Simulation summary

DFT (r2SCAN) run on MnSiON in Pca21, (001) surface, ending in O over MnN and, on the other side, ending in Si over MnN finished: average isotropic surface stress (positive = tensile) = 1.8 N/m